pristine Si(100) in the p(2×2) asymmetric-dimer structure, one impact of a neutral 35 eV Ar atom, incident along the surface normal, impact point 0.1 Å from the centre of the widest gap among the topmost atoms, path 2.00 Å from Si at 1.4 Å below the top and 0.10 Å from Si at 2.7 Å below the top, substrate at 0 K, depths relative to the highest host atom, positive downward by r2SCAN molecular dynamics (remark: one trajectory, not a mean) -> gain in potential energy (at 693.2 fs) 10.21 eV
initially bare monoclinic HfO2(-111), after adding 10.7 HCl per nm², one impact of a neutral 25 eV Ar atom, perpendicular impact on a slab at 0 K, lateral offsets of 1.65 Å from Cl lying 1.4 Å below the uppermost host atom and 0.67 Å from H lying 4.0 Å below it, depth negative above that atom by r2SCAN molecular dynamics (remark: the total energy wasn't well conserved; one trajectory, not a mean) -> gain in potential energy (at 544.5 fs) 7.33 eV, gain in potential energy (at 626.6 fs) 6.58 eV